- TaVMoCu (F$\bar{4}$3m, no. 216): r2SCAN formation energy 0.10 eV per atom
- Ba$_4$Zn (I4/m, no. 87): AM05 (remark: doubtful: it includes the strain energy of another functional's geometry) formation energy -0.04 eV per atom
- Ga$_2$AlPAs$_2$ (Cm, no. 8): PET-OMat-S (machine-learned potential) formation energy -0.41 eV per atom
- CoNi$_5$ (P$\bar{6}$m2, no. 187): PBEsol formation energy 0.01 eV per atom
- Au$_2$Ag (I4/mmm, no. 139): PBEsol formation energy -0.02 eV per atom
- D03 Mg$_3$Y: r2SCAN-L formation energy -0.10 eV per atom
- CaVO$_2$H (P4/mmm, no. 123): BLYP (remark: not the ground state; doubtful) formation energy -2.17 eV per atom
- KLi3O2 (Pn-3m): HSE06 formation energy -1.21 eV per atom
- MgHg$_2$Zn$_2$Se$_5$ (I$\bar{4}$m2, no. 119): SCAN (remark: doubtful: it includes the strain energy of another functional's geometry) formation energy -0.66 eV per atom
- CaLa$_2$PtAl$_3$Ge$_2$ (Amm2, no. 38): MS-PBEl formation energy -0.82 eV per atom
- NaHS (P2$_1$/m, no. 11): HSE06 formation energy -0.76 eV per atom [measured: NaHS (II, R-3m): formation enthalpy = -236.4 kJ/mol]
- RbRhS$_2$ (R$\bar{3}$m, no. 166): RPA@r2SCAN formation energy -0.95 eV per atom